We ran PW6B95-D3(BJ)//ωB97X-D3(BJ) on the pre-reactive complex for the protonolysis reaction CuCl + CH3OH → Cu(CH3O) + HCl in the gas phase (spin singlet) (remark: not checked against measurements) and found that its enthalpy change from the free reactants at 298 K is -111.3 kJ/mol.
When the reactant complex of the gas-phase ligand exchange Pt(CH3)2(cod) + AlCl3 → Pt(CH3)(cod)Cl + Al(CH3)Cl2 (singlet; cod: 1,5-cyclooctadiene) is calculated with ωB97M-V//ωB97X-D3(BJ) (remark: not checked against measurements), the enthalpy change from the free reactants at 298 K is -104.5 kJ/mol.
When the reactant complex of the gas-phase reaction Hf(CH3)2Cp2 + HOSiH2OSiH2OH → Hf(OSiH2OSiH2OH)(CH3)2Cp + CpH (singlet; second reactant: a molecular model of a pair of neighbouring silanols; surface modeled: silica) is calculated with PW6B95-D3(BJ)//ωB97X-D3(BJ) (remark: not checked against measurements), the enthalpy change from the free reactants at 298 K is -32.1 kJ/mol.
When the MoF4···CH3F product complex formed by gas-phase abstraction from MoF5 by CH3 (triplet spin state) is calculated with ωB97M-V//ωB97X-D3(BJ) (remark: not checked against measurements), the enthalpy change from the free reactants at 298 K is -142.3 kJ/mol.
We ran PBE0-D3(BJ)//ωB97X-D3(BJ) on an intermediate of the gas-phase ligand exchange Cu(acac)2 + AlH3 → CuH(acac) + AlH2(acac) (doublet, with both the old and the new bonds; acac: acetylacetonate) (remark: not checked against measurements) and found that its enthalpy change from the free reactants at 298 K is -126.4 kJ/mol.
When the product complex of the gas-phase reaction Hf(CH3O)(MeCp)2(CH3) + cyclo[NHSiH2NHSiH2] → Hf(cyclo[NSiH2NHSiH2])(MeCp)2(CH3) + CH3OH (singlet; second reactant: a molecular model of a silazane ring of two Si; surface modeled: silicon nitride) is calculated with PBE0-D3(BJ)//ωB97X-D3(BJ) (remark: not checked against measurements; a structure keeps a stray imaginary mode), the enthalpy change from the free reactants at 298 K is -4.4 kJ/mol.
When the initial complex of MoOCl3 with SiH2I2 on the gas-phase ligand-exchange pathway to MoOCl2I + SiH2ClI (doublet state) is calculated with PBE0-D3(BJ)//ωB97X-D3(BJ) (remark: not checked against measurements), the enthalpy change from the free reactants at 298 K is -37.8 kJ/mol.
When the pre-reaction complex of the gas-phase insertion MoOCl4 + SiH2 → MoO(SiH2Cl)Cl3 (spin singlet) is calculated with PBE0-D3(BJ)//ωB97X-D3(BJ) (remark: not checked against measurements), the enthalpy change from the free reactants at 298 K is -109.6 kJ/mol.
We ran r2SCAN-D4//ωB97X-D3(BJ) on the reactant complex of the gas-phase abstraction Ru(chd)(CO)3 + NH2 → Ru(cyclo[CH2CHCHCHCHCH])(CO)3 + NH3 (doublet; chd: 1,3-cyclohexadiene) (remark: not checked against measurements) and found that its enthalpy change from the free reactants at 298 K is -5.1 kJ/mol.
We ran PW6B95-D3(BJ)//ωB97X-D3(BJ) on the post-reaction complex of the silylation Pt(CH2CHCH2)2 + Si2H6 → Pt(CH2CHCH2)(SiH3) + SiH3CH2CHCH2 in the gas phase (spin singlet) (remark: not checked against measurements) and found that its enthalpy change from the free reactants at 298 K is -105.0 kJ/mol.
We ran PW6B95-D3(BJ)//ωB97X-D3(BJ) on a reaction intermediate (SiHCl3 + SiH2 → SiH3SiCl3, insertion, gas phase) (S = 0, new bonds formed and old bonds not yet broken) (remark: not checked against measurements) and found that its enthalpy change from the free reactants at 298 K is -89.4 kJ/mol.
We ran PBE0-D3(BJ)//ωB97X-D3(BJ) on the prereactive complex in the gas-phase abstraction reaction of H atoms with GaF3 forming GaF2 and HF (doublet state) (remark: not checked against measurements) and found that its enthalpy change from the free reactants at 298 K is -11.4 kJ/mol.